Computed values

PtCu₃ (space group Pmm2), -3% uniaxial strain parallel to [010] | r2SCAN meta-GGA | cell volume per atom: 12.5 Å³/atom
K₄Li₂AlGaP₄ (space group I222) | Hartree-Fock | calculated smallest valence-to-conduction band gap at the same k-point: 8.124 eV
Mn₂Fe₃GaS₈ (space group R-3m) | MACE-MPA-0 (machine-learned potential) (remark: without LO-TO splitting) | maximum zone-center phonon frequency (no LO-TO splitting): 307 cm^-1
NiPt (space group P2/m), +1% uniaxial strain parallel to [001] | MACE-MPA-0 (machine-learned potential) | cell volume per atom: 13.5 Å³/atom